First-principles data

Formula, Case, Method, Remark, Result
reaction (CH3)2NNH2* → N(CH3)2* + NH2* on Ru(0001) precovered with 1.3 hfac per nm², "1.59 nm² cell, hfac: hexafluoroacetylacetonate", harmonic transition-state theory on rev-vdW-DF2, "this method missed its lab check on clean surfaces' barriers; may be too fast, as any rise to the separated fragments isn't counted", decadic logarithm of the forward rate coefficient in s⁻¹ at 200 °C 8.3; decadic logarithm of the forward rate coefficient in s⁻¹ at 300 °C 9.2; decadic logarithm of the forward rate coefficient in s⁻¹ at 400 °C 9.9
reaction Cu(hfac)(cod)* → Cu(cod)* + hfac* on Al-terminated θ-CuAl2(001) precovered with 3.8 C2H5 per nm², "1.83 nm² cell, cod: 1,5-cyclooctadiene, hfac: hexafluoroacetylacetonate", harmonic transition-state theory on rev-vdW-DF2, "this method missed its lab check on clean surfaces' barriers; the layer rearranges into a higher form than its reference, and a lower one may exist; an adsorbed state may be short-lived; it may split as it lands; may be too fast, as any rise to the separated fragments isn't counted", decadic logarithm of the forward rate coefficient in s⁻¹ at 200 °C 11.2; decadic logarithm of the forward rate coefficient in s⁻¹ at 300 °C 11.5; decadic logarithm of the forward rate coefficient in s⁻¹ at 400 °C 11.7
reaction Rh(MeCp)(chd)* + H* → Rh(chd)* + MeCpH* on Rh(100), "MeCpH: 1-methylcyclopentadiene, chd: 1,3-cyclohexadiene", harmonic transition-state theory on r2SCAN+rVV10//rev-vdW-DF2, "the same calculation in rev-vdW-DF2 missed its lab check on barriers; an adsorbed state has a lower form, perhaps behind a barrier; the path may rise further; only an estimate, as no saddle converged", log10 of the forward reaction rate per site in s⁻¹ at unit coverages and 200 °C 10.5; log10 of the forward reaction rate per site in s⁻¹ at unit coverages and 300 °C 10.9; log10 of the forward reaction rate per site in s⁻¹ at unit coverages and 400 °C 11.2
reaction Si3H8* → SiH3SiHSiH3* + H* on Si-terminated tetragonal MoSi2(112) precovered with 2.4 (CH3)3CN per nm², surface cell area 1.65 nm², harmonic transition-state theory on optB88-vdW//rev-vdW-DF2, "the same calculation in rev-vdW-DF2 missed its lab check on clean surfaces' barriers; the barrier may be too low, as DFT didn't follow the whole path", "decadic logarithm of the forward rate coefficient in s⁻¹ at 200 °C 3.8; decadic logarithm of the forward rate coefficient in s⁻¹ at 300 °C 5.1; decadic logarithm of the forward rate coefficient in s⁻¹ at 400 °C 6.1; log10 of the reactive uptake coefficient at 300 °C, excluding site blocking by the layer -6.8"
Al(CH3CH(CH2)CH3)3* → Al(CH3CH(CH2)CH3)2* + CH3CH(CH2)CH3* at the Al-terminated Ni2Al3 (10-11) surface, -, harmonic transition-state theory on optB88-vdW//rev-vdW-DF2, the same calculation in rev-vdW-DF2 missed its lab check on barriers, decadic logarithm of the forward rate coefficient in s⁻¹ at 200 °C 12.5; decadic logarithm of the forward rate coefficient in s⁻¹ at 300 °C 12.5; decadic logarithm of the forward rate coefficient in s⁻¹ at 400 °C 12.6; base-10 logarithm of the per-site reverse rate constant in s⁻¹ at 300 °C and unit coverages 4.4; log10 of the reactive sticking coefficient at 300 °C 0.0
"surface reaction SiHI_ads → SiI_ads + H_ads on Ti5Si3(0001), Si/Ti termination", -, harmonic transition-state theory on optB88-vdW//rev-vdW-DF2, the same calculation in rev-vdW-DF2 missed its lab check on barriers; the program warned about an electronic state, decadic logarithm of the forward rate coefficient in s⁻¹ at 200 °C 3.9; decadic logarithm of the forward rate coefficient in s⁻¹ at 300 °C 5.6; decadic logarithm of the forward rate coefficient in s⁻¹ at 400 °C 6.8; base-10 logarithm of the per-site reverse rate constant in s⁻¹ at 300 °C and unit coverages 0.6
the reaction CH3C(CH)OH* → CH3C(CH)O* + H* on Al/Ru-terminated RuAl(110), -, harmonic transition-state theory on rev-vdW-DF2, this method missed its lab check on barriers, decadic logarithm of the forward rate coefficient in s⁻¹ at 200 °C 8.5; decadic logarithm of the forward rate coefficient in s⁻¹ at 300 °C 9.3; decadic logarithm of the forward rate coefficient in s⁻¹ at 400 °C 9.8; base-10 logarithm of the per-site reverse rate constant in s⁻¹ at 300 °C and unit coverages 0.5
surface step SiCl4* → SiCl3* + Cl* on the Ni termination of δ-Ni2Si(100) (cell axes b < a < c) covered beforehand with 2.9 PF3 per nm², surface cell area 1.05 nm², harmonic transition-state theory on optB88-vdW//rev-vdW-DF2, "the same calculation in rev-vdW-DF2 missed its lab check on clean surfaces' barriers; the layer rearranges into a higher form than its reference, and a lower one may exist; the saddle is mainly another motion than the bond's breaking", decadic logarithm of the forward rate coefficient in s⁻¹ at 200 °C 6.4; decadic logarithm of the forward rate coefficient in s⁻¹ at 300 °C 7.4; decadic logarithm of the forward rate coefficient in s⁻¹ at 400 °C 8.1; base-10 logarithm of the per-site reverse rate constant in s⁻¹ at 300 °C and unit coverages -1.9